DFT results

When Co6Fe5In [Immm] (-0.8% biaxial strain in the (001) plane) is calculated with r²SCAN, the magnetic moment is 2.08 μB/atom.

When B6Mn2Y [Immm] is calculated with r²SCAN, the magnetic moment is 0.39 μB/atom.

When BiCuFe [P4/nmm] is calculated with r²SCAN, the magnetic moment is 0.90 μB/atom.

We ran GGA-PBEsol on Ni3Fe [Pmmn] and found that its magnetic moment is 1.13 μB/atom. When Ni3Fe (Cu3Au type, Pm-3m) is measured, the saturation moment per atom is 1.2 μB (0 K, ordered state).